First-principles data

Formula  Space group  Case  Theory  Remark  Result  measured
Hf2ZrPd4Si4  C2/m  neutral Hf-on-Pd antisite, 33-atom cell, from the pure elements  vdW-DF-cx  doubtful: it includes the strain energy of another functional's geometry  energy of formation 2.10 eV  -
La3B2N4  Immm  -  r2SCAN+SOC  -  average DOS within approximately ±0.2 eV of the Fermi level 0.116 states/eV per atom  -
TlHgF6  P-1  two-dimensional structure, 2L  rev-vdW-DF2  -  electron work function 9.06 eV  -
TaMoN2  P-6m2  (11-20) surface, 4.3 Å film  DFT (PBEsol)  -  surface energy 2.88 J/m^2  -
Ti3HfSe8  P-3m1  -  N12  doubtful: it includes the strain energy of another functional's geometry  formation enthalpy -1.08 eV per atom  -
spinel MnO2  -  (001)-oriented surface, 8.0 Å slab  r2SCAN+rVV10  not the ground state  conduction band minimum below the vacuum level 5.43 eV  MnO2 (β, P42/mnm): electron affinity 5.29 eV (pyrolytic, n-type, high vacuum after heat treatment)
Gd2BiO2  I4/mmm  -  r2SCAN meta-GGA  -  average DOS within approximately ±0.4 eV of the Fermi level 0.126 states/eV per atom; spin polarization near the Fermi level -3.54 %; largest atomic spin magnetic moment 6.913 μB  -
ZrS  P4/nmm  -  r2SCAN meta-GGA  -  formation enthalpy -1.69 eV per atom  -
In3Hf2Mg  Cmmm  (100)-oriented surface, 6.2 Å slab  DFT (PBEsol)  -  surface energy 1.52 J/m^2  -
Sn4AuAg3Sb4  Pc  -  optPBE-vdW  doubtful  average DOS within approximately ±0.4 eV of the Fermi level 0.391 states/eV per atom  -
CuY5Te4  I4/m  Ag-for-Cu substitution (Ag_Cu), site fraction 1/4  r2SCAN meta-GGA  -  a 9.660 angstrom; cell length c 6.125 angstrom; mean distance between the dopant and its 6 nearest neighbours 2.993 angstrom; ΔV/V (per-atom volumes) 0.424 %  -
GaPdRhMg  F-43m  neutral Rh monovacancy (V_Rh), calculated in a cell of 32 atoms  r2SCAN meta-GGA  -  average DOS within approximately ±0.4 eV of the Fermi level 0.360 states/eV per atom  -
Ag3Ni3TeO8  C2/m  -  r2SCAN+rVV10  -  average DOS within approximately ±0.4 eV of the Fermi level 0.212 states/eV per atom; largest atomic spin magnetic moment 1.546 μB  -
Rh4MgGe6  I-42m  -  DFT (PBEsol)  -  average DOS within approximately ±0.4 eV of the Fermi level 0.237 states/eV per atom; polycrystalline shear modulus in the Voigt-Reuss-Hill approximation 68.59 GPa; Young's modulus (Voigt–Reuss–Hill average) 177.9 GPa; C11 252.3 GPa; C12 87.55 GPa; C13 92.51 GPa  -
SrGd2O4  Fd-3m  K substituting for Sr, 1 in 4  DFT (PBEsol)  -  total spin magnetic moment of the cell 55 μB; largest atomic spin magnetic moment 6.812 μB  -
UBi2O6  P-3m1  (11-20) surface, 3.9 Å film  r2SCAN meta-GGA  -  surface energy 0.37 J/m^2  -